Calculated properties

oxygen vacancy near the a-La2O3/a-HfO2 interface (d = 2.2 Å from interface 2 into a-HfO2, local coordination 4 × Hf) was studied in r2SCAN (remark: one site in one model; the glass itself may hold the carrier; the defect moves or rebonds away from this site; not converged with the cell's size; a lower structure may be missing; the same calculation in HSE06 missed its lab check), where its thermodynamic charge-state transition energy (+2/0) measured from the valence band top of amorphous La2O3 equals 2.88 eV. Within HSE06, V_O–N complex near the a-La2O3/a-SiO2 interface (1.8 angstroms inside the La2O3 (amorphous) from interface 1) (remark: one site in one model; the passivant doesn't stay bonded at the defect; includes a wider rearrangement of the stack; an unsure charge correction; its depth differs with its charge; this method missed its lab check) is found to have a thermodynamic charge-state transition energy (+4/+1) measured from the valence band top of amorphous La2O3 of 2.30 eV.